Simulation summary

Mo3B2 [No. 127]
functional: DFT-HSE06
remark: doubtful: it includes the strain energy of another functional's geometry
E_f: -0.4 eV per atom

BaOBr [No. 12]
functional: rVV10
remark: doubtful: two programs disagree under rVV10
effective mass of electrons: 1.30 m_0

Cd5Se3Te2 [No. 44], +0.8% equibiaxial strain in (010)
functional: DFT-HSE06
lowest optical phonon frequency at Γ (imaginary shown as negative): 32.39 cm⁻¹

Hg7S3SeTe3 [No. 160], in the unit cell of Cd7S3SeTe3
functional: PET-OMat-S (machine-learned potential)
remark: without LO-TO splitting
highest phonon wavenumber at q = 0 (without LO–TO splitting): 258 cm⁻¹

HfTi2Fe6Sn3 [Immm]
functional: DFT-r2SCAN
E_f: -0.1 eV per atom

Be3CdZn2Te6 [P3m1]
functional: DFT-r2SCAN
lowest optical phonon frequency at Γ (imaginary shown as negative): 25.68 cm⁻¹
mean phonon thermal conductivity κph at a temperature of 300 K: 7.659 W/(m·K)
in-plane (⊥ c) lattice thermal conductivity at 300 K: 9.600 W/(m·K)
average lattice thermal conductivity of the isotopically pure crystal at 300 K: 8.083 W/(m·K)

Pt3In2Cu [No. 164], in the unit cell of Pt3Ag2Cu
functional: OFR2
density of electronic states g(E) within roughly 0.2 eV on either side of the Fermi level: 0.542 states/eV per atom

CsRbCaClI3 [Imm2]
functional: MS2
remark: doubtful: it includes the strain energy of another functional's geometry
E_f: -1.9 eV per atom

InZr2Ti [No. 123]
functional: DFT-PBEsol
basal-plane resistivity scaling figure of merit (ρ0λ): 10.59 10⁻¹⁶ Ω m²
c-axis resistivity scaling figure of merit (ρ0λ): 16.03 10⁻¹⁶ Ω m²

Y3InO [No. 221]
functional: MACE-MPA-0 (machine-learned potential)
modulus of rigidity (Hill average): 46.38 GPa
isotropic Young's modulus in the Voigt–Reuss–Hill (VRH) scheme: 114.2 GPa
single-crystal elastic constant C11: 126.9 GPa
single-crystal elastic constant C12: 42.61 GPa
single-crystal elastic constant C44: 49.43 GPa
Poisson's ratio (Hill): 0.231

AuAgIn4 [No. 123]
functional: DFT-r2SCAN
unit cell dimension a: 4.638 Å
c-axis length: 6.643 Å
density ρ: 8.878 g/cm3
mean nearest-neighbour distance: 2.849 Å
average distance from Ag to its 8 nearest neighbors: 2.857 Å

LaAgOSe [No. 129], +2% [001] uniaxial strain
functional: r²SCAN+D3(BJ)-ATM
atomic volume: 20 Å3/atom

Sr2CdO3 [No. 44]
functional: DFT-PBEsol
unit cell dimension a: 3.556 Å
cell length b: 14.73 Å
c-axis length: 3.556 Å
density ρ: 5.987 g/cm3
mean nearest-neighbour distance: 2.362 Å
min. Cd–1NN distance: 2.359 Å

Cs3LiBr4 [No. 221]
functional: DFT-r2SCAN
remark: doubtful: it includes the strain energy of another functional's geometry
E_f: -1.9 eV per atom

GeSn8C [R3m]
functional: DFT-HSE06
computed band gap: 0.0 eV

YZrB4 [No. 71]
functional: SevenNet-0 (machine-learned potential)
lowest optical phonon frequency at Γ (imaginary shown as negative): 165.2 cm⁻¹

TeS2 [P-3m1]
functional: PET-OMat-S+D3(BJ) (machine-learned potential)
atomic volume: 24 Å3/atom

MgHgTe2 [P-4m2], -0.5% biaxial strain in the (001) plane
functional: DFT-HSE06
computed minimum vertical band gap: 1.369 eV
total energy per atom referenced to zero strain: 0.224 meV/atom
mean in-plane stress σ∥ (positive = tensile): -0.209 GPa

CsSbCl6 [No. 148], +2.4% equibiaxial strain in (0001)
functional: DFT-HSE06
computed band gap: 3.3 eV

MgHfIr2 [Fm-3m]
functional: DFT-PBEsol
atomic volume: 16 Å3/atom

Hf3TaN4 [Pmm2], +0.75% uniaxial strain along [100]
functional: TASK
density of electronic states g(E) within roughly 0.2 eV on either side of the Fermi level: 0.290 states/eV per atom

BaRhAg2 [No. 166]
functional: DFT-r2SCAN
atomic volume: 25 Å3/atom

CsRb3S2 [No. 115]
functional: DFT-r2SCAN
atomic volume: 41 Å3/atom

wolframite-type GaTaO4, -1.2% equibiaxial strain in (001)
functional: DFT-PBEsol
remark: without LO-TO splitting
highest phonon wavenumber at q = 0 (without LO–TO splitting): 837 cm⁻¹